Simulation summary

| compound | symmetry | method | result |
|---|---|---|---|
| CuGa2SeS3 | P1 | r2SCAN | 11 component of the elastic stiffness tensor in Voigt notation 49.9 GPa; 12 component of the elastic stiffness tensor in Voigt notation 25.1 GPa; 13 component of the elastic stiffness tensor in Voigt notation 43.7 GPa; 22 component of the elastic stiffness tensor in Voigt notation 51.9 GPa; 23 component of the elastic stiffness tensor in Voigt notation 42.0 GPa; 33 component of the elastic stiffness tensor in Voigt notation 66.4 GPa |
| dithallium sulfide | P31m | r2SCAN+rVV10 | 11 component of the elastic stiffness tensor in Voigt notation 41.2 GPa; 12 component of the elastic stiffness tensor in Voigt notation 13.5 GPa; 13 component of the elastic stiffness tensor in Voigt notation 16.8 GPa; 33 component of the elastic stiffness tensor in Voigt notation 27.4 GPa; 44 component of the elastic stiffness tensor in Voigt notation 14.5 GPa; 15 component of the elastic stiffness tensor in Voigt notation 8.4 GPa |
| Ba5SrMg4 | P4/mmm | r2SCAN | 11 component of the elastic stiffness tensor in Voigt notation 23.2 GPa; 12 component of the elastic stiffness tensor in Voigt notation 9.2 GPa; 13 component of the elastic stiffness tensor in Voigt notation 10.5 GPa; 33 component of the elastic stiffness tensor in Voigt notation 21.2 GPa; 44 component of the elastic stiffness tensor in Voigt notation 13.7 GPa; 66 component of the elastic stiffness tensor in Voigt notation 13.9 GPa |
| Sr5Al5Bi | P-6m2 | r2SCAN | 11 component of the elastic stiffness tensor in Voigt notation 71.4 GPa; 12 component of the elastic stiffness tensor in Voigt notation 22.7 GPa; 13 component of the elastic stiffness tensor in Voigt notation 17.0 GPa; 33 component of the elastic stiffness tensor in Voigt notation 76.5 GPa; 44 component of the elastic stiffness tensor in Voigt notation 20.7 GPa |
| CoHf3Se6 | R-3 | r2SCAN | 11 component of the elastic stiffness tensor in Voigt notation 133 GPa; 12 component of the elastic stiffness tensor in Voigt notation 29.2 GPa; 13 component of the elastic stiffness tensor in Voigt notation 29.9 GPa; 33 component of the elastic stiffness tensor in Voigt notation 96.5 GPa; 44 component of the elastic stiffness tensor in Voigt notation 35.0 GPa; 14 component of the elastic stiffness tensor in Voigt notation -0.3 GPa |
| Ag5AsSe4 | P1 | r2SCAN+rVV10 | 24 component of the elastic stiffness tensor in Voigt notation -0.4 GPa; 25 component of the elastic stiffness tensor in Voigt notation -5.3 GPa; 26 component of the elastic stiffness tensor in Voigt notation -7.5 GPa; 34 component of the elastic stiffness tensor in Voigt notation -1.8 GPa; 35 component of the elastic stiffness tensor in Voigt notation -7.3 GPa; 36 component of the elastic stiffness tensor in Voigt notation 0.1 GPa |
| Sr3Ga2Sn4 | C2/m | r2SCAN | 46 component of the elastic stiffness tensor in Voigt notation 0.6 GPa |
| Ca2Pt2In3Ge | Cm | r2SCAN | 44 component of the elastic stiffness tensor in Voigt notation 62.9 GPa; 55 component of the elastic stiffness tensor in Voigt notation 41.4 GPa; 66 component of the elastic stiffness tensor in Voigt notation 33.7 GPa; 15 component of the elastic stiffness tensor in Voigt notation -1.9 GPa; 25 component of the elastic stiffness tensor in Voigt notation 4.2 GPa; 35 component of the elastic stiffness tensor in Voigt notation -0.8 GPa |
| WMoNiRu | Pmmm | r2SCAN | 11 component of the elastic stiffness tensor in Voigt notation 380 GPa; 12 component of the elastic stiffness tensor in Voigt notation 285 GPa; 13 component of the elastic stiffness tensor in Voigt notation 222 GPa; 22 component of the elastic stiffness tensor in Voigt notation 378 GPa; 23 component of the elastic stiffness tensor in Voigt notation 207 GPa; 33 component of the elastic stiffness tensor in Voigt notation 446 GPa |
| Th7Ru3 | P63mc | r2SCAN | 11 component of the elastic stiffness tensor in Voigt notation 116 GPa; 12 component of the elastic stiffness tensor in Voigt notation 68.1 GPa; 13 component of the elastic stiffness tensor in Voigt notation 56.0 GPa; 33 component of the elastic stiffness tensor in Voigt notation 109 GPa; 44 component of the elastic stiffness tensor in Voigt notation 21.4 GPa |
| La4BiAs2Se | P2/m | r2SCAN+rVV10 | 44 component of the elastic stiffness tensor in Voigt notation 54.4 GPa; 55 component of the elastic stiffness tensor in Voigt notation 54.9 GPa; 66 component of the elastic stiffness tensor in Voigt notation 41.1 GPa; 15 component of the elastic stiffness tensor in Voigt notation -21.7 GPa; 25 component of the elastic stiffness tensor in Voigt notation 20.2 GPa; 35 component of the elastic stiffness tensor in Voigt notation -0.1 GPa |
| BaSr2LaPd | P4/mmm | r2SCAN | 11 component of the elastic stiffness tensor in Voigt notation 37.4 GPa; 12 component of the elastic stiffness tensor in Voigt notation 10.8 GPa; 13 component of the elastic stiffness tensor in Voigt notation 16.2 GPa; 33 component of the elastic stiffness tensor in Voigt notation 53.2 GPa; 44 component of the elastic stiffness tensor in Voigt notation 13.8 GPa; 66 component of the elastic stiffness tensor in Voigt notation 6.5 GPa |